Simulation summary

the gas-phase dissociation SiMe2(OEt)⁻ → SiMe2⁻ + OEt
functional: ωB97M-V//ωB97X-D3(BJ)
remark: not checked against measurements; a structure keeps a stray imaginary mode
ΔE_diss(0 K): 4.29 eV

the gas-phase dissociation AuMe(CNMe)⁺ → AuMe + CNMe⁺, CNMe: methyl isocyanide
functional: ωB97M-V//ωB97X-D3(BJ)
remark: not checked against measurements
ΔE_diss(0 K): 5.06 eV

unimolecular decomposition MoCl(CO)5⁻ → Cl⁻ + Mo(CO)5 in vacuum
functional: ωB97M-V//ωB97X-D3(BJ)
remark: not checked against measurements
ΔE_diss(0 K): 2.43 eV

the gas-phase dissociation GaHMe⁻ → GaH + CH3⁻
functional: ωB97M-V//ωB97X-D3(BJ)
remark: not checked against measurements
ΔE_diss(0 K): 2.41 eV

gas-phase dissociation Co(allyl)(CO)3⁺ → Co(allyl)(CO)2 + CO⁺
functional: ωB97M-V//ωB97X-D3(BJ)
remark: not checked against measurements; the double hybrid and the other functionals disagree
ΔE_diss(0 K): 8.33 eV

gas-phase dissociation AlHMe2⁺ → AlMe2⁺ + H
functional: ωB97M-V//ωB97X-D3(BJ)
remark: not checked against measurements
ΔE_diss(0 K): 0.48 eV

gas-phase dissociation Mo(dmae)2⁺ → Mo(dmae) + dmae⁺ (rearranged), dmae: 2-dimethylaminoethoxo
functional: ωB97M-V//ωB97X-D3(BJ)
remark: not checked against measurements
ΔE_diss(0 K): 5.25 eV

MoO2Cl(OH)⁺ → MoOCl(OH)⁺ + O (gas phase)
functional: ωB97M-V//ωB97X-D3(BJ)
remark: not checked against measurements
ΔE_diss(0 K): 3.45 eV